compound, case, theory, remark, result
bilayer of GaSe-type GaInTe2 (Te-In-Ga-Te from the bottom) on GaSe-type GaInTe2 (Te-Ga-In-Te from the bottom) with its upper layer shifted 5/6 of the cell's long diagonal from AbbA AccA stacking, "sites lettered from the bottom, anions in capitals, AbbA BaaB is at 1/3", r2SCAN+rVV10, not checked against measurements, relative stacking energy (reference: AbbA BaaB) 56.93 meV per unit cell; vdW gap d_vdW (atomic plane to atomic plane) 3.902 angstrom
"AbbA CbbC bilayer of GaSe-type In2SSe with an S/S interface, atomic planes Se-In-In-S-S-In-In-Se from the bottom", "sites lettered from the bottom, anions in capitals", HSE06-D3(BJ) on r2SCAN+rVV10 geometries, "not checked against measurements; sensitive to the layer spacing, which this method didn't relax", relative stacking energy (reference: AbbA BaaB) -1.38 meV per unit cell